DFT results

Formula	Space group	Case	Functional	Remark	Result
NaCl-type YSb	-	-	r2SCAN	-	lowest principal value of ρ$_{e}$-ph at room temperature from the r2SCAN functional 24.29 μΩ·cm; resistivity anisotropy ρ$_{max}$/ρ$_{min}$ (r2SCAN) 1; electrical resistivity due to phonon scattering at 77 K, calculated with Ziman's formula and the r2SCAN functional 3.85 μΩ·cm; r2SCAN relative temperature coefficient of the electron-phonon resistivity, d(ln ρ)/dT, at room temperature 0.36 % per K; Drude relaxation time at room temperature (r2SCAN) 45.4 fs; Drude plasma frequency calculated with r2SCAN 2.11 eV
As1 La1 S1	Pnma	-	r2SCAN+rVV10	-	E$_{f}$ -1.93 eV per atom
B1 Co1 V1	Pnma	-	r2SCAN	-	width of the energy window where the principal components of Re ε differ in sign 0.00 eV; CIE 1976 a,b chroma 2; CIE L* 82; color coordinate a* 1; CIELAB yellow-blue coordinate b* 2; minimum plasma energy over polarizations 3.16 eV
B4 Nb1 W2	Immm	-	r2SCAN	-	magnetization M 0.00 μ_B/atom
AgBrF4	C2/m	-	r2SCAN+rVV10	-	calculated electronic band gap 2.32 eV
O6 Sr3 Te1	R$\bar{3}$	-	r2SCAN	-	high-frequency dielectric constant ε$_{∞}$ 3.39; lowest optical phonon frequency at Γ 88 cm-1; maximum zone-center phonon frequency with LO-TO splitting 721 cm-1; average frequency of the IR-active modes 143 cm-1
Ba3W2O9	R-3c	-	HSE06	-	calculated smallest direct gap 5.08 eV; calculated energy gap including spin-orbit interaction 4.98 eV
Ag3 Se4 Ti1 Tl1	P$\bar{4}$3m	-	r2SCAN+rVV10	-	E$_{f}$ -0.54 eV per atom
AcBiO2Se	Amm2	-	r2SCAN, of the electrons alone, at long wavelengths	-	real part of the refractive index 2.534; n$_{max}$ − n$_{min}$ 0.129
Ba2 Cl2 Se1	P$\bar{3}$m1	-	r2SCAN+rVV10	-	cell volume per atom 33.7 Å^3/atom
F1 H3 O7 Sc4	Cm	start: HSE06	G0W0 from HSE06	-	lowest direct HSE06+G0W0 bandgap with SOC 8.06 eV; minimum direct gap minus fundamental gap (G0W0 on HSE06, with spin-orbit coupling) 0.28 eV
B3 Be1 La1 O7	Pc	-	PBEsol	without LO-TO splitting	highest Γ-point phonon frequency 1202 cm-1
Pd1 V2	Fmmm	-	PBEsol	-	E$_{f}$ -0.16 eV per atom
P1 Pt1 Sr1	P6$_{3}$/mmc	-	r2SCAN+rVV10	-	minimum plasma energy over polarizations 1.24 eV; solar absorptivity of a planar surface 45 %; negative of the ratio of the real to the imaginary part of the permittivity at 633 nm 1.11; reflectance R at λ = 633 nm 61 %
BaPbHf2S6	Pmn21	-	an optimally tuned hybrid (PBE-based, with a spin-orbit correction)	-	calculated smallest vertical gap minus fundamental gap at the optimally tuned hybrid level 0.15 eV
As1 Mo1 Te1	P6$_{3}$/mmc	-	r2SCAN+D4	-	magnetization M 0.00 μ_B/atom